At the HSE06 + spin-orbit coupling level, conduction-band electrons in olivine-type Mg2SiS4 shows a Seebeck coefficient (1e+18 cm⁻³ doping, 600 K) of -504 μV K⁻¹, a Seebeck coefficient (1e+19 cm⁻³ doping, 600 K) of -309 μV K⁻¹, a Seebeck coefficient (1e+20 cm⁻³ doping, 600 K) of -142 μV K⁻¹ and a Seebeck coefficient (1e+21 cm⁻³ doping, 600 K) of -63 μV K⁻¹.